DFT results

tetragonal Cs2CaCl4 (space group I4/mmm) / TDDFT on the F centre (PBE0, in an embedded cluster) / mean F-band absorption energy E_abs from time-dependent DFT: 2.22 eV / lowest F-center absorption energy (TDDFT): 2.10 eV / F-center band splitting (TDDFT): 0.37 eV
tetragonal Cs2SrF4 (space group I4/mmm) / TDDFT on the F centre (PBE0, in an embedded cluster) / mean F-band absorption energy E_abs from time-dependent DFT: 2.56 eV / lowest F-center absorption energy (TDDFT): 2.306 eV / F-center band splitting (TDDFT): 0.77 eV
cubic Ca3MgO4 (space group Pm-3m) / TDDFT on the F centre (PBE0, in an embedded cluster) / mean F-band absorption energy E_abs from time-dependent DFT: 3.89 eV / lowest F-center absorption energy (TDDFT): 3.89 eV / F-center band splitting (TDDFT): 0.00 eV
tetragonal RbLiSe (space group P4/nmm) / TDDFT on the F centre (PBE0, in an embedded cluster) / mean F-band absorption energy E_abs from time-dependent DFT: 2.39 eV / lowest F-center absorption energy (TDDFT): 2.251 eV / F-center band splitting (TDDFT): 0.21 eV
rhombohedral K4MgBr6 (space group R-3c) / TDDFT on the F centre (PBE0, in an embedded cluster) / mean F-band absorption energy E_abs from time-dependent DFT: 2.54 eV / lowest F-center absorption energy (TDDFT): 2.22 eV / F-center band splitting (TDDFT): 0.57 eV
tetragonal K3Ca2F7 (space group I4/mmm) / TDDFT on the F centre (PBE0, in an embedded cluster) / mean F-band absorption energy E_abs from time-dependent DFT: 2.98 eV / lowest F-center absorption energy (TDDFT): 2.74 eV / F-center band splitting (TDDFT): 0.73 eV
zinc-blende beryllium monoxide / TDDFT on the F centre (PBE0, in an embedded cluster) / mean F-band absorption energy E_abs from time-dependent DFT: 5.79 eV / lowest F-center absorption energy (TDDFT): 5.79 eV / F-center band splitting (TDDFT): 0.00 eV
K3Mg2F7 (space group I4/mmm) / TDDFT on the F centre (PBE0, in an embedded cluster) / mean F-band absorption energy E_abs from time-dependent DFT: 3.79 eV / lowest F-center absorption energy (TDDFT): 3.64 eV / F-center band splitting (TDDFT): 0.46 eV